compound  space group  functional  result
SrScF$_5$  Immm  r2SCAN shifted to the HSE06 gap  refractive index at long wavelengths 1.41; electronic permittivity 1.98; refractive index at 589 nm 1.41; birefringence at long wavelengths 0.025; birefringence at 589 nm 0.027; Abbe number 88
CuNiGaF$_6$  P$\bar{3}$1c  r2SCAN+U shifted to the HSE06 gap  refractive index at long wavelengths 1.61; electronic permittivity 2.60; refractive index at 589 nm 1.69; birefringence at long wavelengths 0.011; birefringence at 589 nm 0.004; onset of direct absorption at 1 per μm 2.57 eV
AgTa(AsO4)2  P-3m1  r2SCAN shifted to the HSE06 gap  refractive index at long wavelengths 1.87; electronic permittivity 3.49; refractive index at 589 nm 1.90; birefringence at long wavelengths 0.065; birefringence at 589 nm 0.066; Abbe number 35
wurtzite-stannite Cu$_2$MnSiSe$_4$  -  r2SCAN shifted to the HSE06 gap  refractive index at long wavelengths 2.67; electronic permittivity 7.14; refractive index at 589 nm 3.00; birefringence at long wavelengths 0.085; birefringence at 589 nm 0.079; onset of direct absorption at 1 per μm 2.22 eV
V$_2$Se$_9$  C2/c  r2SCAN+rVV10 shifted to the HSE06 gap  refractive index at long wavelengths 3.01; electronic permittivity 9.06; refractive index at 589 nm 3.67; birefringence at long wavelengths 0.535; birefringence at 589 nm 1.238; onset of direct absorption at 1 per μm 1.81 eV
LiNiFeF$_6$  P4$_2$nm  r2SCAN+U shifted to the HSE06 gap  refractive index at long wavelengths 1.56; electronic permittivity 2.42; refractive index at 589 nm 1.58; birefringence at long wavelengths 0.029; birefringence at 589 nm 0.030; Abbe number 39
SrTaF7  P21/m  r2SCAN shifted to the HSE06 gap  refractive index at long wavelengths 1.55; electronic permittivity 2.41; refractive index at 589 nm 1.56; birefringence at long wavelengths 0.012; birefringence at 589 nm 0.012; Abbe number 81
LiAlGeS$_4$  I$\bar{4}$  r2SCAN shifted to the HSE06 gap  refractive index at long wavelengths 2.17; electronic permittivity 4.72; refractive index at 589 nm 2.25; birefringence at long wavelengths 0.014; birefringence at 589 nm 0.022; Abbe number 21
Cs2SrVCl6  Fm-3m  r2SCAN+U+rVV10 shifted to the HSE06 gap  refractive index at long wavelengths 1.70; electronic permittivity 2.88; refractive index at 589 nm 1.72; Abbe number 46; onset of direct absorption at 1 per μm 5.27 eV; calculated onset above band gap 0.96 eV
Ca$_2$VO$_4$  I$\bar{4}$2d  r2SCAN+U shifted to the HSE06 gap  refractive index at long wavelengths 1.82; electronic permittivity 3.30; refractive index at 589 nm 1.85; birefringence at long wavelengths 0.086; birefringence at 589 nm 0.090; Abbe number 32
NaPbAs  P6$_3$mc  r2SCAN shifted to the HSE06 gap with spin–orbit coupling  refractive index at long wavelengths 3.76; electronic permittivity 14.1; refractive index at 589 nm 4.18; birefringence at long wavelengths 0.445; birefringence at 589 nm 1.070; onset of direct absorption at 1 per μm 0.44 eV
GaCr$_2$VO$_6$  R3  r2SCAN+U shifted to the HSE06 gap  refractive index at long wavelengths 2.17; electronic permittivity 4.72; refractive index at 589 nm 2.24; birefringence at long wavelengths 0.020; birefringence at 589 nm 0.023; Abbe number 22
Mn$_3$SBr$_7$  P3  r2SCAN+U+rVV10 shifted to the HSE06 gap  refractive index at long wavelengths 3.17; electronic permittivity 10.0; refractive index at 589 nm 1.20; birefringence at long wavelengths 0.076; birefringence at 589 nm 0.064; onset of direct absorption at 1 per μm 1.08 eV
La$_2$TiS$_5$  Pnma  r2SCAN shifted to the HSE06 gap  refractive index at long wavelengths 2.98; electronic permittivity 8.90; refractive index at 589 nm 3.50; birefringence at long wavelengths 0.208; birefringence at 589 nm 0.289; onset of direct absorption at 1 per μm 1.77 eV
ZrRuTe  F$\bar{4}$3m  r2SCAN shifted to the HSE06 gap  refractive index at long wavelengths 3.87; electronic permittivity 15.0; refractive index at 589 nm 4.69; onset of direct absorption at 1 per μm 1.84 eV; calculated onset above band gap 0.09 eV; onset of direct absorption at 10 per μm 2.62 eV
NaLiTi$_2$O$_4$  P1  r2SCAN+U shifted to the HSE06 gap  refractive index at long wavelengths 2.09; electronic permittivity 4.37; refractive index at 589 nm 2.32; birefringence at long wavelengths 0.355; birefringence at 589 nm 0.745; onset of direct absorption at 1 per μm 2.42 eV